Simulation summary

Ta<sub>3</sub>TiSi<sub>2</sub>C<sub>6</sub> (No. 156); MACE-MPA-0 (machine-learned potential); ΔE<sub>f</sub>: -0.05 eV atom⁻¹
cubic FeCsO<sub>2</sub>; HSE06 hybrid DFT (remark: not the ground state; doubtful: it includes the strain energy of another functional's geometry); ΔE<sub>f</sub>: -1.65 eV atom⁻¹
AlMn<sub>2</sub>CrB<sub>4</sub> (No. 47); HSE06 hybrid DFT; ΔE<sub>f</sub>: 0.10 eV atom⁻¹
C9H3F2NO2S (C2/c); r2SCAN+D4; ΔE<sub>f</sub>: -0.33 eV atom⁻¹
Cu<sub>4</sub>MgCaO<sub>6</sub> (No. 25); r2SCAN meta-GGA (remark: doubtful: it includes the strain energy of another functional's geometry); ΔE<sub>f</sub>: -1.51 eV atom⁻¹
In<sub>8</sub>Cu<sub>2</sub>AuPd (No. 139); GGA-PBEsol; ΔE<sub>f</sub>: -0.18 eV atom⁻¹
Pb4As2O (I4mm); r2SCAN meta-GGA; ΔE<sub>f</sub>: -0.26 eV atom⁻¹
UNI (No. 129); rev-vdW-DF2; ΔE<sub>f</sub>: -1.53 eV atom⁻¹
SnGa<sub>2</sub>PtO<sub>6</sub> (No. 146); HSE06 hybrid DFT; ΔE<sub>f</sub>: -1.13 eV atom⁻¹
TaTiSTe<sub>3</sub> (No. 156); r2SCAN+rVV10; ΔE<sub>f</sub>: -0.78 eV atom⁻¹
Pt<sub>3</sub>Ta<sub>2</sub>S<sub>6</sub>Se<sub>4</sub> (No. 156); rev-vdW-DF2; ΔE<sub>f</sub>: -0.63 eV atom⁻¹
Ni<sub>3</sub>PtRu<sub>2</sub>Mn<sub>2</sub> (No. 12); PET-OMat-S (machine-learned potential); ΔE<sub>f</sub>: 0.00 eV atom⁻¹